Calculated properties

Mo3WS8 [P-6m2, #187], calculated at 300 K by r2SCAN+rVV10 → lattice thermal conductivity (a) 130 W/(m K), lattice thermal conductivity (b) 130 W/(m K), lattice thermal conductivity (c) 1.4 W/(m K)
AlLi3SiO5 [Pna21, #33], calculated at 300 K by DFT-r2SCAN → lattice thermal conductivity (a) 14 W/(m K), lattice thermal conductivity (b) 11 W/(m K), lattice thermal conductivity (c) 18 W/(m K)
NiLaB3O7 [Cmme, #67], calculated at 600 K by r2SCAN+U → lattice thermal conductivity 6.1 W/(m K), isotopically pure lattice thermal conductivity 6.1 W/(m K), lattice thermal conductivity in 100 nm grains 4.9 W/(m K), lattice thermal diffusivity 1.6 mm²/s, isochoric heat capacity 3.80 MJ/(m³ K), heat capacity weighted anharmonic linewidth percent of frequency 2.3
YbIn2Se4 [Cccm], at 300 K by r2SCAN+rVV10 → lattice thermal conductivity (a) 1.2 W/(m K), lattice thermal conductivity (b) 0.72 W/(m K), lattice thermal conductivity (c) 0.72 W/(m K)
AgSrP [P63/mmc, #194], calculated at 300 K by DFT-r2SCAN → lattice thermal conductivity (a) 4.0 W/(m K), lattice thermal conductivity (b) 4.0 W/(m K), lattice thermal conductivity (c) 3.2 W/(m K)
Lu2GeO5 [P21/c, #14], calculated at 300 K by DFT-r2SCAN → lattice thermal conductivity 3.2 W/(m K), isotopically pure lattice thermal conductivity 3.2 W/(m K), lattice thermal conductivity in 100 nm grains 2.2 W/(m K), lattice thermal diffusivity 1.3 mm²/s, isochoric heat capacity 2.48 MJ/(m³ K), heat capacity weighted anharmonic linewidth percent of frequency 2.4
wadeite-type K2Si4O9, calculated at 300 K by DFT-r2SCAN → lattice thermal conductivity (a) 3.6 W/(m K), lattice thermal conductivity (b) 3.6 W/(m K), lattice thermal conductivity (c) 6.9 W/(m K)
ScRuSbO6 [P42nm], at 300 K by DFT-r2SCAN → lattice thermal conductivity 23 W/(m K), isotopically pure lattice thermal conductivity 23 W/(m K), lattice thermal conductivity in 100 nm grains 12 W/(m K), lattice thermal diffusivity 8.6 mm²/s, isochoric heat capacity 2.66 MJ/(m³ K), heat capacity weighted anharmonic linewidth percent of frequency 0.89
Mn9Zn3O16 [P-4m2, #115], calculated at 600 K by r2SCAN+U → lattice thermal conductivity 7.4 W/(m K), isotopically pure lattice thermal conductivity 7.4 W/(m K), lattice thermal conductivity in 100 nm grains 5.2 W/(m K), lattice thermal diffusivity 2.1 mm²/s, isochoric heat capacity 3.51 MJ/(m³ K), heat capacity weighted anharmonic linewidth percent of frequency 3.3
Ac2GeCl2 [P-3m1], at 300 K by r2SCAN+rVV10 → lattice thermal conductivity 2.7 W/(m K), isotopically pure lattice thermal conductivity 2.7 W/(m K), lattice thermal conductivity in 100 nm grains 1.7 W/(m K), lattice thermal diffusivity 2.1 mm²/s, isochoric heat capacity 1.28 MJ/(m³ K), heat capacity weighted anharmonic linewidth percent of frequency 2.4
BeSnN2 [I-42d], at 600 K by DFT-r2SCAN → lattice thermal conductivity (a) 11 W/(m K), lattice thermal conductivity (b) 11 W/(m K), lattice thermal conductivity (c) 10 W/(m K)
CuGd3GeS7 [P63, #173], calculated at 300 K by DFT-r2SCAN → lattice thermal conductivity (a) 2.0 W/(m K), lattice thermal conductivity (b) 2.0 W/(m K), lattice thermal conductivity (c) 2.3 W/(m K)
M-NbGdO4, calculated at 300 K by DFT-r2SCAN → lattice thermal conductivity 4.6 W/(m K), isotopically pure lattice thermal conductivity 4.7 W/(m K), lattice thermal conductivity in 100 nm grains 3.5 W/(m K), lattice thermal diffusivity 1.8 mm²/s, isochoric heat capacity 2.51 MJ/(m³ K), heat capacity weighted anharmonic linewidth percent of frequency 2.4
BaPtF [R-3m], at 600 K by DFT-r2SCAN → lattice thermal conductivity 3.0 W/(m K), isotopically pure lattice thermal conductivity 3.0 W/(m K), lattice thermal conductivity in 100 nm grains 2.2 W/(m K), lattice thermal diffusivity 1.7 mm²/s, isochoric heat capacity 1.77 MJ/(m³ K), heat capacity weighted anharmonic linewidth percent of frequency 5.9
MnRb2S2 [Ibam, #72], calculated at 300 K by r2SCAN+rVV10 → lattice thermal conductivity (a) 1.2 W/(m K), lattice thermal conductivity (b) 0.79 W/(m K), lattice thermal conductivity (c) 2.3 W/(m K)
LaSrON [R3m, #160], calculated at 600 K by DFT-r2SCAN → lattice thermal conductivity (a) 3.1 W/(m K), lattice thermal conductivity (b) 3.1 W/(m K), lattice thermal conductivity (c) 2.1 W/(m K)